Calculations on CaGe2O5 (Pbam) with Boltzmann equation in the hybrid HSE06 yield an off-diagonal share of the phonon thermal conductivity at 300 K calculated with HSE06 of 6.26 %, a lattice thermal conductivity anisotropy ratio κ_max/κ_min at 300 K (BTE, HSE06) of 1.52, a smallest principal value of the HSE06 BTE lattice thermal conductivity tensor at 300 K of 7.19 W/m-K, a mean relative phonon linewidth at 300 K (HSE06) of 1.3 % and a mean phonon thermal conductivity at 300 K from Boltzmann transport with the HSE06 hybrid functional of 9.66 W/m-K.
Calculations on Ca2GeO4 (calcium orthogermanate) (P-3m1, No. 164) with Boltzmann equation in the hybrid HSE06 yield an off-diagonal share of the phonon thermal conductivity at 300 K calculated with HSE06 of 8.06 %, a lattice thermal conductivity anisotropy ratio κ_max/κ_min at 300 K (BTE, HSE06) of 2.22, a smallest principal value of the HSE06 BTE lattice thermal conductivity tensor at 300 K of 2.96 W/m-K, a mean relative phonon linewidth at 300 K (HSE06) of 1.9 % and a mean phonon thermal conductivity at 300 K from Boltzmann transport with the HSE06 hybrid functional of 4.16 W/m-K. Measurements on Ca2GeO4 (cunyite, Pnma) find a thermal conductivity of 0.03 W/(cm K) (298 K, Cr4+-doped laser crystal).
Calculations on MgGeP2O8 (C2/m, No. 12) with Boltzmann equation in the hybrid HSE06 yield an off-diagonal share of the phonon thermal conductivity at 300 K calculated with HSE06 of 6.43 %, a lattice thermal conductivity anisotropy ratio κ_max/κ_min at 300 K (BTE, HSE06) of 2.95, a smallest principal value of the HSE06 BTE lattice thermal conductivity tensor at 300 K of 3.10 W/m-K, a mean relative phonon linewidth at 300 K (HSE06) of 2.4 % and a mean phonon thermal conductivity at 300 K from Boltzmann transport with the HSE06 hybrid functional of 6.72 W/m-K.
With Boltzmann equation in the hybrid HSE06, we obtain for wurtzite-derived Mg2SbN3 (Cmc21) an off-diagonal share of the phonon thermal conductivity at 300 K calculated with HSE06 of 0.38 %, a lattice thermal conductivity anisotropy ratio κ_max/κ_min at 300 K (BTE, HSE06) of 1.27, a smallest principal value of the HSE06 BTE lattice thermal conductivity tensor at 300 K of 38.11 W/m-K, a mean relative phonon linewidth at 300 K (HSE06) of 0.5 % and a mean phonon thermal conductivity at 300 K from Boltzmann transport with the HSE06 hybrid functional of 41.75 W/m-K.
Calculations on BaCuScS3 (barium copper scandium sulfide) (Cmcm, No. 63) with Boltzmann equation in the hybrid HSE06 yield an off-diagonal share of the phonon thermal conductivity at 300 K calculated with HSE06 of 6.09 %, a lattice thermal conductivity anisotropy ratio κ_max/κ_min at 300 K (BTE, HSE06) of 1.89, a smallest principal value of the HSE06 BTE lattice thermal conductivity tensor at 300 K of 2.16 W/m-K, a mean relative phonon linewidth at 300 K (HSE06) of 2.4 % and a mean phonon thermal conductivity at 300 K from Boltzmann transport with the HSE06 hybrid functional of 2.90 W/m-K.
With Boltzmann equation in the hybrid HSE06, we obtain for SrTb2O4 (strontium terbium oxide) (Pnma, No. 62) an off-diagonal share of the phonon thermal conductivity at 300 K calculated with HSE06 of 13.08 %, a lattice thermal conductivity anisotropy ratio κ_max/κ_min at 300 K (BTE, HSE06) of 2.69, a smallest principal value of the HSE06 BTE lattice thermal conductivity tensor at 300 K of 2.18 W/m-K, a mean relative phonon linewidth at 300 K (HSE06) of 3.3 % and a mean phonon thermal conductivity at 300 K from Boltzmann transport with the HSE06 hybrid functional of 3.44 W/m-K.